Mg2SiO4 (Cmc2_1), Cd-for-Mg substitution (4-fold site), 1 in every 20 substituted by DFT (LDA) (remark: doubtful: it includes the strain energy of another functional's geometry) -> substitution energy 4.31 eV
kesterite-type Cu2ZnSnSe4, Al-for-Cu substitution (site 1 of 2), 1 in every 8 substituted by DFT (r2SCAN) -> theoretical widest gap near the Fermi level 0.482 eV, theoretical gap between filled and empty levels 0.000 eV [measured: undoped Cu2ZnSnSe4 (I-4): band gap 1.0 eV (direct)]